DFT results

Calculations on tetragonal LiBeAs in P4/nmm, No. 129 (+2% uniaxial strain along [100], other dimensions held) with LDA yield a wavenumber of the lowest-lying optical phonon at the Brillouin zone centre (negative if imaginary) of 113.6 cm-1.
With PBE+D2, we obtain for trigonal Cd₂SeTe in P3m1, No. 156 (-1.5% biaxial strain in the (0001) plane) a computed E_g^dir of 0.155 eV.
With GGA-PBEsol, we obtain for rhombohedral K₃SbS₃ in R3c, No. 161 a hole effective mass (harmonic mean over directions) of 3.251 m_e.
With PBE+D3(BJ), we obtain for trigonal BiScPI in P3m1, No. 156 a V/N of 27 Å^3/atom.
Calculations on RuBiFe2O6 in R3 with PET-OMat-S (machine-learned potential) yield a Hill-averaged shear modulus G_H of 48.09 GPa, a VRH-averaged elastic modulus E of 130.3 GPa, an elastic tensor component C11 of 240.8 GPa, an elastic tensor component C12 of 143.8 GPa, an elastic tensor component C13 of 109.7 GPa and an elastic tensor component C33 of 171.0 GPa.
With r²SCAN, we obtain for Ge2C3 in R-3m (on the lattice of Si2C3) a N(E) within ~0.2 eV of E_F of 0.145 states/eV per atom.
Calculations on rhombohedral CuAlC₂O₆ in R-3, No. 148 with BLYP (remark: doubtful) yield a hole effective mass (harmonic mean over directions) of 7.090 m_e.
With GGA-PBE, we obtain for cubic LiOsCa₂O₆ in Fm-3m, No. 225 a V/N of 12 Å^3/atom.
Calculations on hexagonal PbFCl in P6₃/mmc, No. 194 (+1% uniaxial strain along [0001]) with GGA-PBE yield a hole effective mass (harmonic mean over directions) of 1.083 m_e, an elastic strain energy of 0.194 meV atom⁻¹ and a uniaxial normal stress (compression negative) of 0.348 GPa.
Calculations on trigonal TaSiC₂ in P3m1, No. 156 (+1.5% biaxial strain in the (0001) plane) with GGA-PBE yield a lattice parameter a of 3.269 Å, a c of 5.506 Å, a ρ of 7.596 g cm⁻³, a mean nearest-neighbour (NN) spacing of 1.980 Å, a minimum distance from Ta to its nearest neighbors of 2.069 Å and a longest center-to-vertex distance in the Ta coordination polyhedron of 2.175 Å.
Calculations on orthorhombic CoFe₂ in Fmmm, No. 69 with PET-OMat-S (machine-learned potential) yield a formation enthalpy of 0.0 eV per atom.
With WC, we obtain for rhombohedral NbMo in R-3m, No. 166 a formation enthalpy of 0.3 eV per atom.